DFT results

Crystal & Space group & Method & Result \\
\hline
BaBeO2 & No. 152 & r²SCAN & nearest neighbours (Be–O) 1.58 Å; nearest neighbours (Ba–O) 2.67 Å \\
RhAuAl2 & No. 123 & r²SCAN & nearest neighbours (Rh–Al) 2.59 Å; nearest neighbours (Au–Al) 2.76 Å \\
RbCdPdBr6 & No. 5 & r2SCAN+rVV10 & nearest neighbours (Pd–Br) 2.48 Å; nearest neighbours (Cd–Br) 2.69 Å; nearest neighbours (Rb–Br) 3.35 Å \\
Ba2PtAuAl4 & No. 38 & r²SCAN & nearest neighbours (Pt–Al) 2.54 Å; nearest neighbours (Au–Al) 2.60 Å; nearest neighbours (Ba–Pt) 3.33 Å; nearest neighbours (Ba–Au) 3.39 Å \\
RaSrCl4 & No. 123 & r2SCAN+rVV10 & nearest neighbours (Sr–Cl) 3.06 Å; nearest neighbours (Ra–Cl) 3.20 Å \\
Ca6Zn2N & No. 225 & r²SCAN & nearest neighbours (Ca–N) 2.37 Å; nearest neighbours (Ca–Zn) 3.51 Å \\
Ba3Cu2Sc2O5S2 & No. 139 & r²SCAN & nearest neighbours (Sc–O) 1.98 Å; nearest neighbours (Cu–S) 2.43 Å; nearest neighbours (Ba–O) 2.69 Å \\
Lu2O2(CO3) & Fmm2 & r²SCAN & nearest neighbours (C–O) 1.28 Å; nearest neighbours (Lu–O) 2.16 Å \\
CaFeZn2H8 & P-3 & r²SCAN & nearest neighbours (Fe–H) 1.56 Å; nearest neighbours (Zn–H) 1.72 Å; nearest neighbours (Ca–H) 2.42 Å \\
Ag5Al & No. 10 & r²SCAN & nearest neighbours (Ag–Al) 2.77 Å; nearest neighbours (Ag–Ag) 2.84 Å \\
LaMgZnIn2 & I-4m2 & r²SCAN & nearest neighbours (In–In) 2.78 Å; nearest neighbours (Mg–In) 2.79 Å; nearest neighbours (Zn–In) 2.79 Å; nearest neighbours (La–In) 3.48 Å \\
Ca8Cr3N8 & No. 12 & r²SCAN & nearest neighbours (Cr–N) 1.70 Å; nearest neighbours (Ca–N) 2.37 Å \\